First-principles data

[r2SCAN meta-GGA] amorphous In-Ga-Zn-O (In:Ga:Zn = 5:1:6), H atom (neighbours Zn at 1.71 Å (which has 3 O), Zn at 1.85 Å (3 O), Zn at 1.96 Å (4 O); nearest O at 2.57 and 2.59 Å; H at 1.96 Å) at an O vacancy holding two H (charge +1; as two H on metals; the missing O was bonded to 4 Zn; nearest metals Zn at 1.8 Å, Zn at 1.9 Å, Zn at 1.9 Å, Zn at 2.1 Å and Ga at 3.5 Å) (remark: a learned potential made the glass; the structure isn't a minimum in HSE06; this form is never the stable one in HSE06): net s spin on the atom (in its PAW sphere) = 0.100 electrons
[r2SCAN meta-GGA] amorphous oxide of In and Ga in the atomic ratio 3:1, O atom (bonded to 2 In and 1 Ga; to 3 In and 1 Ga without the defect; 3.71 Å from the defect) at interstitial H (charge +1; as a hydroxyl; nearest metals In at 2.4 Å, Ga at 2.6 Å, In at 2.7 Å, In at 2.9 Å and Ga at 3.2 Å) (remark: not checked against measurements; a learned potential made the glass; without the cell's charged background, about 0.2 eV higher per unit of positive charge; with the core hole its sign may differ): initial-state O 1s binding-energy shift (relative to its element's mean in the defect-free film) = 0.26 eV, initial-state O 1s binding-energy shift (relative to the same atom without the defect) = 0.20 eV
[HSE06 on r²SCAN geometries] amorphous In-Ga-Zn-O (In:Ga:Zn = 2:1:1), O atom (bonded to 2 In, 1 Ga and 1 Zn; 3.26 Å from the defect) at interstitial H (charge -1; as H on metal; nearest metals Zn at 1.5 Å, Ga at 2.1 Å, In at 2.6 Å, In at 3.2 Å and Ga at 3.5 Å) (remark: such values missed their lab check; a learned potential made the glass; usually not the lowest form at this charge): quadrupole coupling C_Q of ¹⁷O = -4.11 MHz
[HSE06 on r²SCAN geometries] amorphous In-Ga-Zn-O (In:Ga:Zn = 1:4:1), O atom (bonded to 1 In and 2 Ga; 2.69 Å from the defect) at an O vacancy holding one H (charge -1; as H on metal; the missing O was bonded to 1 In and 2 Ga; nearest metals Ga at 1.5 Å, In at 1.6 Å, Ga at 2.3 Å, Ga at 3.3 Å and Zn at 3.6 Å) (remark: such values missed their lab check; a learned potential made the glass; metals trap two of the electrons, and in HSE06 such forms are almost never as stable as charge +1): quadrupole coupling C_Q of ¹⁷O = 4.65 MHz
[DFT (PBEsol)] Ta in Im-3m, Cd on Ta's site (remark: this method missed its lab check): relaxation volume = 1.6 Å³, slope of the formation energy with tensile biaxial strain in the (110) plane = -20 meV/%, slope of the formation energy with tensile strain under uniaxial stress along [100] = -5 meV/%
[rev-vdW-DF2//r²SCAN+rVV10] otherwise bare GaN(10-10) with its in-plane lattice constants changed by +3.0%, reaction NH3(g) + CH3* → NH2* + CH4(g) (exchange with a surface group; the molecule's H atom bonds to the surface group's C atom, and the rest of the molecule stays on the surface) at a surface Ga atom, a neighbouring N bears H, 1.40 nm² cell (remark: not checked against measurements): activation barrier (from the adsorbed state) = 1.55 eV, transition-state energy (relative to the separated reactants) = 0.12 eV, reverse barrier (from the adsorbed products) = 0.27 eV, overall barrier (largest rise from any state to a later one, desorption included) = 1.55 eV
[HSE06 on r²SCAN+rVV10 geometries] wurtzite GaN with Y on 33.3% of the cation sites, (0001) film at -3% biaxial strain, one quasi-random Ga32Y16N48 cell, uniform polarization reversal through the layered hexagonal structure: calculated band gap (at the transition state) = 2.40 eV
[scalar-relativistic ωB97M-V] isolated neutral Cl–Ba atom pair, lowest electronic state found, relative to the separate atoms (remark: not checked against measurements): interaction energy (0.25 Å apart) = 9747.8 eV, interaction energy (0.3 Å apart) = 6412.1 eV, interaction energy (0.35 Å apart) = 4318.5 eV, interaction energy (0.4 Å apart) = 3030.8 eV, interaction energy (0.45 Å apart) = 2206.8 eV, interaction energy (0.5 Å apart) = 1654.5 eV
[ωB97M-V//ωB97X-D3(BJ)] gas-phase ion-pair formation e⁻ + AlH2(NMe3) → AlH2⁻ + NMe3⁺ + e⁻ (remark: not checked against measurements): thermochemical threshold energy at 0 K = 7.75 eV
[B3LYP-D4/C-PCM] third intermediate in the aqueous cleavage of the Si-O bond of SiF3-OSi(OSiH3)3 (a cluster model of SiO2) by acid hydrolysis with H3O⁺, 3 further explicit waters, etchant at 1 mol/L, associative path; at this point: adduct: Si-O distance (bond to the leaving group) = 1.842 Å
[rev-vdW-DF2] reaction cyclo[CH2CH2CH2CH2CHCH]* → cyclo[CH2CH2CH2CHCHCH]* + H* on Si-terminated TiSi(210) (axes b < c < a) (remark: this method missed its lab check): activation barrier from the adsorbed reactant = 0.63 eV, energy of the transition state relative to the gas-phase reactant = -0.19 eV
[r²SCAN ΔSCF] c-Si, N–Sn defect pair (N_i–Sn_Si), charge -1, atom: Si with 1 N at 1.74 Å, 2 Si at 2.33 Å and 1 Sn at 2.61 Å, 1.7 Å from the defect (remark: such values missed their lab check; one k-point can split like atoms by about 0.3 eV; the frozen core may make Si's shifts 10 to 20% too large): core-level Si 2p binding-energy shift (relative to the perfect crystal) = 0.28 eV, initial-state part of the Si 2p shift (relative to the perfect crystal) = 0.22 eV, final-state (screening) part of the Si 2p shift (relative to the perfect crystal) = 0.06 eV
[r2SCAN meta-GGA] Be-doped polar orthorhombic ZrO2 (Pca2₁) with Be on 3.12% of cation sites and charge-compensating vacancies on 1.56% of O sites, (001) film at 0% biaxial strain, one quasi-random Zr31BeO63 cell, single domain, axis 1 the long one and 3 along the polarization as counted from fluorite (remark: not checked against measurements): piezoelectric constant e33 = -2.23 C/m², piezoelectric constant e31 = -1.72 C/m², piezoelectric constant e32 = -2.33 C/m², piezoelectric constant e15 = 0.10 C/m², piezoelectric constant e24 = 0.77 C/m²
[B3LYP-D4/C-PCM] MoO3 cluster model MoO2(OH)-OMoO2OH in the intermediate state of its Mo–O bond-breaking reaction with HBr in water, 3 further explicit waters, etchant at 1 mol/L, its parts already together, a path on which the metal first binds the new group; at this point: with the bond whole and a new group other than water on the metal: Mo-O distance (bond to the leaving group) = 1.870 Å, Mo-Br distance (new bond) = 2.578 Å, angle between the new bond and the bond to the leaving group = 146 degrees
[ωB97M-V//ωB97X-D3(BJ)] reaction TiF(OH)3(g) + e⁻ → Ti(OH)3⁺(g) + F(g) + 2e⁻ (remark: not checked against measurements): thermochemical threshold energy at 0 K = 13.11 eV
[r²SCAN+rVV10] β-Si3N4(0001) surface with 6.0 NH2 and 6.0 NH groups per nm², surface N atom (bonded to 2 Si, and to Si of the adsorbate; 1.4 Å below the adsorbate-free surface's top heavy atom) beside the adsorbed product of the step N-H* + N-Si(SiCl3)Cl2* → (N)2Si(SiCl3)Cl* + HCl (earlier: Si2Cl6 binds at N-H and loses Cl as HCl; SiCl3 = trichlorosilyl), coverage 0.67 per nm² (remark: the product may have lower forms): shortest bond length N-Si = 1.73 Å, longest bond length N-Si = 1.76 Å, bond length N-Si (to the adsorbate) = 1.73 Å
[TASK on r²SCAN geometries] GaN (P63mc) with Sn on 6.25% of the Ga sites (2.7×10²¹ cm⁻³), periodic array of neutral dopants, at the undoped r2SCAN lattice, no spin-orbit coupling (remark: not checked against measurements): shift of the valence band edge on doping (aligned at the host's cores) = -0.075 eV, spectral weight kept by the valence band edge = 97 %, share of the valence band edge on Sn = 0.8 %, shift of the conduction band edge on doping (aligned at the host's cores) = -0.419 eV, spectral weight kept by the conduction band edge = 93 %, share of the conduction band edge on Sn = 8.1 %
[r2SCAN meta-GGA] the Σ51 (551)[1-10] symmetric tilt grain boundary in fluorite NiSi2: radius of the largest interstitial hole, to the nearest nucleus = 2.49 Å
[HSE06 on r²SCAN geometries] low-density amorphous InGaZnO4 (5.24 g/cm³), Zn atom (bonded to 4 O; 2.72 Å from the defect) at an O vacancy holding one H (charge -1; as H on metal; the missing O was bonded to 1 In, 1 Ga and 1 Zn; nearest metals Ga at 1.8 Å, Zn at 2.1 Å, In at 2.3 Å, Zn at 2.9 Å and Zn at 3.2 Å) (remark: such values missed their lab check; a learned potential made the glass; it may ionize in a larger cell; metals trap two of the electrons, and in HSE06 such forms are almost never as stable as charge +1; the sign means little, as η is near 1): quadrupole coupling C_Q of ⁶⁷Zn = -14.2 MHz
[r²SCAN+rVV10//rev-vdW-DF2] bond-breaking step MoO2* → MoO* + O* on oxygen-precovered molybdenum (110), 10.7 O nm⁻², 1.12 nm² cell (remark: the same calculation in rev-vdW-DF2 missed its lab check on clean surfaces' barriers; the layer has a lower arrangement that the search missed; the barrier may be too high, as the path starts above the reactants' lowest state; the saddle has no imaginary mode on a rigid slab; the layer rearranges into a higher form than its reference, and a lower one may exist; the barrier may be too low, as DFT didn't follow the whole path; the clean surface's value is doubtful): energy of the transition state less that on the clean surface, both relative to the gas = 2.97 eV
[r²SCAN molecular dynamics] bare Pt(111), one impact of a neutral 6.8 eV Xe atom, incident at 30° from the normal, on a line that passes 1.38 Å from Pt at the top and 1.12 Å from Pt at the top, slab at 0 K, depths below the host's highest atom, negative above it (remark: one trajectory, not a mean): depth of the projectile (at 123.2 fs) = -1.83 Å, depth of the projectile (at 153.2 fs) = -2.07 Å, depth of the projectile (at 212.2 fs) = -2.89 Å, depth of the projectile (at 241.1 fs) = -3.33 Å, depth of the projectile (at 270.2 fs) = -3.76 Å, depth of the projectile (at 328.8 fs) = -4.61 Å
[ωB97M-V/SMD//B3LYP-D4 with no outer waters and a literature proton hydration energy] reaction [Sn(NH3)2(H2O)2]²⁺ ⇌ [Sn(NH3)2(OH)(H2O)]⁺ + H⁺ in aqueous solution (remark: this method missed its lab check; the method's mean absolute error on like measurements is 4.1 log units): pKa at 25 °C = 0.5, standard Gibbs energy of reaction at 25 °C = 3.1 kJ/mol
[PBEsol on r²SCAN geometries] ZnTe in F-43m, shear displacement of 1/6[11-2] across the (111) slip plane, in the glide set, under 2% compressive biaxial strain in the plane (remark: not checked against measurements): unstable stacking fault energy (relaxed only along the normal) = 715 mJ/m², fault energy after the whole slip (relaxed only along the normal) = 18.3 mJ/m²
[transition-state theory on r²SCAN+rVV10] amorphous Al2O3 with 7.2 OH per nm², reaction O-H* + MoO2Cl2 → O-MoO2Cl* + HCl at a full inhibitor layer of iodoethane (bound by EtI + H* → C2H5* + HI; 4.5 per nm²), 1.11 nm² cell, gas at 10 Pa (remark: not checked against measurements; a higher saddle may lie on the way; an unconfirmed saddle; one patch of a glass that a learned potential made; the separated products may be too high; the slab has a lower form; with estimated vibrations): log10 of the net rate per site in s⁻¹, ignoring competing reactions (250 °C) = 4.0, log10 of the net rate per site in s⁻¹, ignoring competing reactions (400 °C) = 3.1, log10 of the net rate per site in s⁻¹, ignoring competing reactions (550 °C) = 2.4